Computed values

Task: estimate the r2SCAN result for Cr segregated to the coincidence interface between Mo(001) and TiN(001) (solute at its lowest-energy site, one per 0.79 nm², with TiN strained -0.7% and -0.7% to fit a 8:9 surface-cell match at 45° rotation) (remark: an idealized interface, with no sites tried inside the TiN).
Answer: shortest Cr-Ti distance from the solute 2.49 Å, shortest Cr-Mo distance from the solute 2.55 Å, Bader charge of the Cr solute -0.09 e, Hirshfeld magnetic moment of the Cr solute 1.82 μB and Voronoi volume of the Cr solute 14.5 Å³